When BaEu4Ca (No. 123) is calculated with r²SCAN, the net magnetization is 5.35 μ_B/atom.
When A15 Fe (+2.4% biaxial strain parallel to (001)) is calculated with PBEsol, the net magnetization is 2.10 μ_B/atom. As measured, unstrained Fe (Im-3m) has a saturation moment per atom of 2.2 μB (bulk).